Simulation summary

- CsSbS<sub>2</sub> in No. 15, gap: HSE06, wavelength: 589, thickness: 500: r2SCAN+rVV10 with independent particles and HSE06's gap electronic contribution to the relative permittivity at the independent-particle level 5.01
- PbBiO2Br in Cmcm: hybrid DFT (HSE06) calculated smallest direct gap 3.22 eV, crystal density 8.35 g/cm³, E<sub>hull</sub> (compound itself excluded from the hull) -55 meV per atom; vs observed: PbBiO2Br (I4/mmm): band gap 2.47 eV
- BaP<sub>8</sub> in No. 2, gap: HSE06, wavelength: 589, thickness: 500: r2SCAN with independent particles and HSE06's gap, where absorption reaches 1 per μm (remark: by direct transitions alone, 0.54 eV above the indirect gap) optical absorption edge taken at α = 1 μm⁻¹ 1.16 eV
- ZrTa<sub>4</sub>H<sub>5</sub> in No. 10, element: H: a learned potential, harmonic, on a structure that the potential relaxed and DFT didn't MLIP-predicted lowest ω<sub>opt</sub>(Γ) (< 0 if imaginary) 101 1/cm, highest Γ-point phonon frequency without LO-TO splitting (machine-learning potential) 1543 1/cm, minimum phonon frequency over cell-doubling q-points with a machine-learned interatomic potential (negative values denote imaginary frequencies) 53 1/cm, most negative phonon frequency (MLIP, 0 if no imaginary modes) 0 1/cm, phonon ω<sub>max</sub> (MLIP) 1547 1/cm, mean phonon frequency ⟨ω⟩ (MLIP) 752 1/cm
- Cs<sub>2</sub>Ti<sub>6</sub>O<sub>13</sub> in No. 12: hybrid DFT (HSE06) electronic part of the relative permittivity (ε<sub>el</sub>) 4.50, lowest optical phonon frequency at Γ 62 1/cm, top of the phonon spectrum at Γ with the LO–TO correction applied 940 1/cm
- Na<sub>5</sub>CaSnSb in No. 160: r2SCAN+rVV10 volume per atom 26.9 Å³ per atom
- UScC<sub>2</sub> in No. 166: DFT (r2SCAN) heat of formation -0.48 eV atom⁻¹
- Tl<sub>4</sub>CdBr<sub>6</sub> in No. 229: r2SCAN+rVV10 crystal density 5.85 g/cm³, E<sub>hull</sub> (compound itself excluded from the hull) 83 meV per atom, cohesive energy per atom 2.69 eV atom⁻¹